Calculated properties

formula; symmetry; case; theory; remark; magnetic moment [Bohr magnetons per atom]; observed
Mo4CoGaSe2S6; R3m; -; r2SCAN; -; 0.14; -
monoclinic Na2CrF4; No. 14; -; r²SCAN+rVV10; -; 0.57; -
Pd5Ni7; -; thin film exposing the (100) face, ~12 Å slab cut parallel to {10-12} of the hexagonal parent structure, with Fe occupying the outermost Pd sites; PBEsol; -; 0.77; -
monoclinic MgMnF4; No. 15; (001) slab, 5.5 Å thick film; r²SCAN+rVV10; -; 0.83; -
rhombohedral Tl2MnSnBr6; No. 148; -; PBEsol; -; 0.50; -
orthorhombic Sc2Mn2FeCo3C2; No. 69; -; PBEsol; -; 0.45; -
cubic Cs2LiFeCl6; No. 225; (110) slab, 14.1 Å thick film; r²SCAN+rVV10; not the ground state; 0.50; -
FePt4Pd4; I4/mmm; -; optPBE-vdW; -; 0.62; -
rhombohedral Fe6ZrGe4; No. 166; (0001) slab, 13.1 Å thick film; SOGGA; not the ground state; 1.28; -
FeRh2In; Fm-3m; -; r²SCAN+rVV10; -; 1.12; -
tetragonal CoAg2Al2; No. 107; (110) slab, 14.6 Å thick film; r2SCAN; -; 0.24; -
hexagonal EuHg3; No. 194; (0001) slab, 7.6 Å thick film; HSE06; not the ground state; 1.92; -
FeCo2Ga; Fm-3m; -; PBEsol; -; 1.25; saturation moment per atom = 1.29 μB (at 4.2 or 5 K)
trigonal CoPt2Ni3; No. 156; (11-20) slab, 5.3 Å thick film; r2SCAN; -; 0.86; -
Pd3Ni2; C2/c; -; vdW-DF-C09; -; 0.50; -
CrRh2; -; (001) film, about 11 Å thick; PBEsol; -; 0.54; -